DFT results

r2SCAN run on oxygen vacancy with incorporated hydrogen near the interface between amorphous HfO2 and the amorphous InGaZnO4 beneath it, 0.8 Å deep in a-InGaZnO4, measured from interface 1 (remark: one site in one model; the passivant doesn't stay bonded at the defect; this method missed its lab check) finished: O-H bond length (charge state +3) = 0.981 Å, harmonic O-H stretch wavenumber (charge state +3) = 3424 cm-1, anharmonic O-H stretch wavenumber (charge state +3) = 3150 cm-1, harmonic O-D stretch wavenumber (charge state +3) = 2492 cm-1, anharmonic O-D stretch wavenumber (charge state +3) = 2349 cm-1
HSE06 run on monoclinic zirconium dioxide (No. 14), Cl_O-Y_Zr complex, charge +1, spin 1/2, on the O site with 3 Zr at a mean 2.09 Å, about C1 symmetry, nucleus: Zr with 6 O at 2.02 to 2.30 Å and 1 Cl at 2.47 Å, 2.3 Å from the atom with the most spin (remark: this charge is never the stable one; the isotropic part is numerically unsure by about 3 MHz; the isotropic part lacks core polarization) finished: isotropic ⁹¹Zr hyperfine coupling a = 7.86 MHz
rev-vdW-DF2 with HSE06 band edges run on MgZn7Se8 (No. 216), Hf_Zn center, ordered alloy, Wyckoff 4b, NN: 4 Se, d_avg = 2.47 Å, Δμi = 0 vs. pure elements (remark: a lower state may be missing; not checked against measurements) finished: formation energy with Fermi level in mid gap = 0.18 eV, most stable charge with Fermi level in mid gap = 2 e
rev-vdW-DF2 run on Q³ α-cristobalite SiO2(101) surface (4.9 SiOH nm⁻²), band of the antisymmetric Si-O stretch of O bonded to two Si (one mode per cell) at the reacting site before the step O-SiMe3* + WF6 → O-WF5* + SiMe3F (earlier: SiMe3(NMe2) binds at O-H and loses NMe2 as HNMe2), in-plane cell area of 1.6 nm² (remark: not checked against measurements) finished: infrared intensity (per cell, field normal to the surface) = 380 km/mol
BEEF-vdW on rev-vdW-DF2 geometries run on bare w-ZnO(10-10), ordered monolayer of the alcohol C18H38O (R-OH → RO* + H*, R = octadecyl, H* on a surface anion), molecular coverage 4.47 nm⁻², 3 per periodic cell (remark: this kind of calculation missed its lab check; such changes were mostly too negative; protons moved, so the layer isn't quite the equation's product) finished: change in work function on coating (the step in the vacuum level, with no band bending) = -0.89 eV
HSE06 run on La at Hf's lattice site in an m-HfO2(010) stack between TiN(001) electrodes, excess O 7.5 nm⁻², in m-HfO2, 10.8 Å from the outermost atomic plane of the electrode at interface 2, coordinated by 7 O, 9.4×10¹³ cm⁻² (remark: one site in one model) finished: charge state at the electrode's Fermi level = -1 e, number of Bader electrons that the electrode gains from the defect = -0.36, length of the La atom's shortest bond, to O = 2.240 Å, Bader charge of the La atom = 2.18 e
r2SCAN ΔSCF on r2SCAN+rVV10 geometries run on (2×1)-reconstructed Si0.5Ge0.5(100) with each dimer atom capped by a single H, surface Ge atom (bonded to H and 2 Ge, and to Ga of the adsorbate; 0.1 Å above the adsorbate-free surface's top heavy atom) beside reacted GaCl3 (inserted into a surface Ge-Si bond), at a coverage of 0.82/nm² (remark: its lab check passed, but had no case like this; one random arrangement of the alloy; a 3p hole stands in for the 3d one; other products may be lower) finished: core-level Ge 3d5/2 binding energy (from the vacuum level of the adsorbate-free surface, calibrated to one measured line) = 33.79 eV, core-level Ge 3d5/2 binding-energy shift (relative to the substrate's own line) = 0.15 eV, initial-state part of the Ge 3d5/2 shift (relative to the substrate's own line) = -0.06 eV, final-state (screening) part of the Ge 3d5/2 shift (relative to the substrate's own line) = 0.21 eV
r2SCAN on r2SCAN+rVV10 geometries run on uncovered (111) face of In2O3 in its bixbyite form, intact adsorbed Hf(NMe2)4, at a coverage of 0.56/nm² finished: shift of the vacuum level by the adsorbate (relative to the adsorbate-free surface) = -0.66 eV
HSE06//r2SCAN+rVV10 run on GaN(10-10), with one NH2 on each top Ga and one H on each top N, after adsorbing 4.1 HF per nm², removal of one surface atom as NH3(g), 0.99 nm² cell (remark: not checked against measurements; an upper bound) finished: removal energy (at the easiest site found, with any ligands taken from the surface) = 0.33 eV
r2SCAN ΔSCF on r2SCAN+rVV10 geometries run on clean Ir(111) surface, Ge atom (bonded to 4 Cl, and to Ir of the surface) of intact adsorbed GeCl4, at a coverage of 0.98/nm² (remark: not checked against measurements; partly dissociated, with a bond stretched by over 18%; a 3p hole stands in for the 3d one; at best metastable, as a reacted form is lower) finished: core-level Ge 3d5/2 binding-energy shift (relative to Ge bonded to 4 Cl in gaseous GeCl4, after adding the adsorbate-free surface's work function) = -3.64 eV, initial-state part of the Ge 3d5/2 shift (relative to Ge bonded to 4 Cl in gaseous GeCl4, after adding the adsorbate-free surface's work function) = -0.70 eV, final-state (screening) part of the Ge 3d5/2 shift (relative to Ge bonded to 4 Cl in gaseous GeCl4, after adding the adsorbate-free surface's work function) = -2.94 eV
harmonic transition-state theory on rev-vdW-DF2 run on reaction Ru(EtCp)2* → Ru(EtCp)* + (EtCp)* on Ru(10-15) precovered with 5.9 NH per nm², in-plane cell area 1.69 nm² (remark: this method missed its lab check on clean surfaces' barriers; the layer rearranges into a higher form than its reference, and a lower one may exist; an adsorbate's ring lies on the surface, and has nearly left its metal; an adsorbed state may be short-lived; the barrier may be too high, as the path starts above the reactants' lowest state; the search may have missed a lower arrangement of the layer; may be too fast, as any rise to the separated fragments isn't counted) finished: log10 of the forward rate constant in s⁻¹ (200 °C) = 7.2, log10 of the forward rate constant in s⁻¹ (300 °C) = 8.1, log10 of the forward rate constant in s⁻¹ (400 °C) = 8.8
PBEsol run on Nb (Im-3m), Nb vacancy at the 1/2⟨111⟩ screw dislocation, Burgers vector 1/2⟨111⟩, line along ⟨111⟩, one defect per 8.5 Å of line finished: distance of its best site from the core's centre = 1.8 Å, excess Voronoi volume of its best site in the clean core = 2.7 %